Simulation summary

- monoclinic IrNi2PtSi4 (space group Pm): LDA density of states within about 0.2 eV of the Fermi level 0.278 states/eV per atom